DFT results

Calculations on CuNpI6 (C2/m) with r2SCAN+rVV10 yield a minimum Cu–I interatomic distance of 2.68 Å and a minimum Np–I interatomic distance of 2.92 Å. Calculations on NaCaCoF6 (C2) with r2SCAN+U yield a minimum Co–F interatomic distance of 1.90 Å, a minimum Na–F interatomic distance of 2.19 Å and a minimum Ca–F interatomic distance of 2.23 Å. With r²SCAN, we obtain for SrAl2TiO6 (C2/c) a minimum Al–O interatomic distance of 1.81 Å, a minimum Ti–O interatomic distance of 1.81 Å and a minimum Sr–O interatomic distance of 2.50 Å. With r2SCAN+rVV10, we obtain for C18H22NiO14 (P-1) a minimum H–O interatomic distance of 0.98 Å, a minimum H–C interatomic distance of 1.08 Å, a minimum C–O interatomic distance of 1.23 Å, a shortest C–C bond length of 1.39 Å and a minimum Ni–O interatomic distance of 2.03 Å. With r2SCAN+U, we obtain for Yb2CuGe4O12 (P-1) a minimum Ge–O interatomic distance of 1.73 Å, a minimum Cu–O interatomic distance of 1.96 Å and a minimum Yb–O interatomic distance of 2.20 Å. Calculations on Y4B3C4 (P-1) with r²SCAN yield a minimum B–C interatomic distance of 1.46 Å and a minimum Y–C interatomic distance of 2.28 Å. Calculations on RbInP2Se7 (C2) with r2SCAN+rVV10 yield a minimum P–Se interatomic distance of 2.18 Å, a minimum In–Se interatomic distance of 2.73 Å and a minimum Rb–Se interatomic distance of 3.43 Å. With r²SCAN, we obtain for HfTa4Mo (C2/m) a minimum Ta–Mo interatomic distance of 2.74 Å and a minimum Hf–Ta interatomic distance of 2.92 Å. Calculations on InBi (P4/nmm) with r2SCAN+rVV10 yield a minimum In–Bi interatomic distance of 3.08 Å. Calculations on RhSi4 (P3121) with r²SCAN yield a shortest Si–Si bond length of 2.41 Å and a minimum Rh–Si interatomic distance of 2.42 Å. Calculations on Na2TlTiCl6 (P1) with r2SCAN+U+rVV10 yield a minimum Ti–Cl interatomic distance of 2.42 Å, a minimum Na–Cl interatomic distance of 2.71 Å and a minimum Tl–Cl interatomic distance of 3.00 Å. Calculations on SiPI (Pca21) with r2SCAN+rVV10 yield a minimum Si–P interatomic distance of 2.24 Å and a minimum Si–I interatomic distance of 2.47 Å. Calculations on LaNiPdAl5 (Imm2) with r²SCAN yield a minimum Ni–Al interatomic distance of 2.27 Å, a minimum Pd–Al interatomic distance of 2.39 Å and a minimum La–Ni interatomic distance of 3.22 Å. With r2SCAN+U, we obtain for Co3O2F4 (P-1) a minimum Co–O interatomic distance of 1.74 Å and a minimum Co–F interatomic distance of 1.96 Å. Calculations on TlPaGeO5 (C2/c) with r²SCAN yield a minimum Ge–O interatomic distance of 1.76 Å, a minimum Pa–O interatomic distance of 2.12 Å and a minimum Tl–O interatomic distance of 2.67 Å. Calculations on CrOF (Pmmn) with r2SCAN+U+rVV10 yield a minimum Cr–F interatomic distance of 1.94 Å and a minimum Cr–O interatomic distance of 1.98 Å.